Calculated properties

1. Nb$_{2}$IrSi$_{2}$ in C2/m, Bi$_{Si}$ (next to 1 Ir, 7 Nb and 1 Si), 1/12 substitution: HSE12s DOS within ~0.4 eV of E$_{F}$ 0.353 states/eV per atom
2. Zr$_{3}$Cr$_{2}$N$_{5}$ in C2/m: PBEsol+DMFT largest persistent d-electron local moment in the paramagnet 1.948 μ_B, largest unscreened (instantaneous) d-shell local moment 2.477 μ_B
3. HfAsP(100) surface in P4/nmm, 10.7 Å slab: PBEsol (remark: doubtful) DOS within ~0.2 eV of E$_{F}$ 0.414 states/eV per atom
4. YCo2Ga2 in I4/mmm: r²SCAN (remark: without LO-TO splitting) highest optical phonon frequency at Γ 303 cm⁻¹
5. ordered In$_{1.5}$Ga$_{1.5}$N$_{2}$As in Cm, neutral V$_{In}$ (next to 3 N), relative to the pure elements, supercell of 36 atoms: PBEsol energy of formation 2.76 eV
6. Hf$_{2}$TiMo$_{9}$ in Immm: r²SCAN+SOC DOS within ~0.4 eV of E$_{F}$ 0.647 states/eV per atom, mixing enthalpy with respect to Immm TiMo$_{3}$ and Immm HfMo$_{3}$ 5.084 meV atom⁻¹
7. Ca$_{6}$Ag$_{16}$N in Im$\bar{3}$m, Zr$_{Ca}$, 1/12 substitution: PET-OMat-S (machine-learned potential) ΔE$_{sub}$ 0.89 eV
8. K2TeSe3 in P21/c: HSE06 (remark: doubtful: it includes the strain energy of another functional's geometry) E$_{f}$ -0.79 eV atom⁻¹
9. ordered Sr$_{0.5}$Ca$_{0.5}$RhGe in P4mm, Cd$_{Ca}$, 1/4 substitution: r²SCAN ΔE$_{sub}$ 1.14 eV
10. ordered Hf$_{0.5}$Ti$_{0.5}$NbGe(100) surface in I4mm, 7.6 Å slab: r²SCAN surface energy σ 2.32 J/m²
11. Ni$_{4}$Zn(110) surface in I4/m, 3.9 Å slab: r²SCAN DOS within ~0.2 eV of E$_{F}$ 0.878 states/eV per atom, spin polarization near E$_{F}$ -64.00 %, maximum local spin moment 0.788 μ_B
12. Ta3B4 in Immm, Pd substituting for Ta (7-fold site), 1 in 15: OFR2 DOS within ~0.4 eV of E$_{F}$ 0.259 states/eV per atom
13. Rh$_{3}$Pt$_{5}$ in C2, neutral Rh$_{Pt}$ (next to 4 Pt and 8 Rh), 32-atom supercell, Pt-rich conditions: r²SCAN energy of formation 0.02 eV
14. Rh$_{3}$Co$_{2}$Ru$_{2}$Ti in Pmm2: r²SCAN (remark: doubtful: it includes the strain energy of another functional's geometry) mixing enthalpy with respect to Pmm2 Rh$_{3}$Co$_{4}$Ti and Pmm2 Rh$_{3}$Ru$_{4}$Ti 18.83 meV atom⁻¹
15. BaCrO$_{4}$(100) surface in I4$_{1}$/amd, 3.9 Å slab: PBEsol conduction band minimum below the vacuum level 3.88 eV
16. PuRh2 in Fd-3m, neutral Rh vacancy, 24-atom cell, Pu-rich: r²SCAN (remark: doubtful: it includes the strain energy of another functional's geometry) energy of formation 0.23 eV
17. LaCrSe$_{3}$ in Pnma: PBEsol lattice parameter a 8.077 angstrom, unit cell dimension b 3.945 angstrom, c-axis length 13.59 angstrom, volumetric mass density 6.561 g/cm³, mean nearest-neighbour distance 2.611 angstrom, minimum nearest-neighbour distance 2.473 angstrom
18. AgNCO in P21/m, Se substituting for Ag, 1 in 8: vdW-DF-cx total spin moment m$_{s}$ of the cell 1 μ_B, maximum local spin moment 0.499 μ_B
19. CsK3Li2Sb2 in Pm: PBEsol+D3 average electron effective mass 0.16 mₑ
20. ScPt$_{6}$Zn in P4/mmm, Ag$_{Zn}$, 1/4 substitution: HSE06 DOS within ~0.4 eV of E$_{F}$ 0.605 states/eV per atom
21. SrTaNO$_{2}$ in I4cm, C$_{N}$, 1/8 substitution: MACE-MPA-0 (machine-learned potential) ΔE$_{sub}$ 3.00 eV
22. Fe$_{2}$Pd$_{6}$Ag in C2/m: r²SCAN E$_{f}$ -0.13 eV atom⁻¹
23. InAs, S$_{As}$, 1/16 substitution: LDA (remark: doubtful: it includes the strain energy of another functional's geometry) ΔE$_{sub}$ -0.43 eV
24. AcFePb$_{2}$O$_{6}$ in R3, Bi$_{Pb}$ (site 2 of 2), 1/6 substitution: HSE06 (remark: doubtful: the moment doesn't fit the electron count, so bands are partly filled on this k-mesh) calculated widest gap in the density of states around E$_{F}$ 0.969 eV, calculated gap between the highest occupied and lowest unoccupied levels 0.000 eV, total spin moment m$_{s}$ of the cell 10.5 μ_B, maximum local spin moment 4.174 μ_B